Calculations on ZrIr6Zn5 in #65 with DFT (r2SCAN) yield an interband contribution to ε_2 at 3 eV of 15 and an interband contribution to ε_2 at 5 eV of 9.3. Calculations on Sc2PtSn in #123 with DFT (r2SCAN) yield a cell volume per atom of 20 Å3/atom.